Simulation summary

r2SCAN+rVV10 run on MoMgSb2 in Pmma, #51 finished: volumetric mass density = 6.48 g cm⁻³, cohesive energy E_c = 3.39 eV per atom, electronic DOS g(E_F) = 0.262 per eV per atom
r2SCAN meta-GGA run on Ru3Si in I4/mmm finished: computed E_gap = 0.0 eV